DFT results

Task: estimate the r2SCAN+rVV10 result for C8H12Cl6N4O2Re (space group P21/c, no. 14).
Answer: unsigned quadrupole coupling constant (QCC) of O 9.05 MHz and highest O NQR frequency 2.50 MHz

Task: estimate the r²SCAN result for WMoNiRu (space group Pmmm, no. 47).
Answer: occupation n_5d per W atom 4.9, occupied W 5d band centre relative to E_F -3.07 eV, occupation n_4d per Mo atom 5.3, occupied Mo 4d band centre relative to E_F -2.99 eV, occupation n_3d per Ni atom 8.7 and occupied Ni 3d band centre relative to E_F -2.23 eV

Q: What does HSE give for Cs2Li2NbTe4 (space group C222, no. 21)?
A: The calculated minimum direct band gap is 1.09 eV.

Task: estimate the r²SCAN result for HfNiAl (space group P-62m, no. 189).
Answer: mean Bader charge on hafnium atoms 1.51 e, mean Bader charge on nickel atoms -2.59 e and mean Bader charge on aluminum atoms 1.07 e